DFT results

HSE06 on r2SCAN geometries gives an O atom (neighbours Ga at 1.84 Å (which has 3 O), Ga at 1.88 Å (4 O), Zn at 2.17 Å (5 O); 2.23 Å from the defect) at an O vacancy with one H 3.6 Å away (charge 0; as H on metal; the missing O was bonded to 1 In, 2 Ga and 1 Zn; the metals nearest to the vacant site are Ga at 1.8 Å, Zn at 2.7 Å, Ga at 3.0 Å, Ga at 3.4 Å and Ga at 3.7 Å) in low-density amorphous InGaZnO4 (4.75 g/cm³) (remark: a learned potential made the glass; this form is never the stable one in HSE06) a s-channel spin population in the atom's projector augmented-wave sphere of 0.011 electrons and a p-electron spin moment of the atom within its PAW sphere of 0.082 electrons.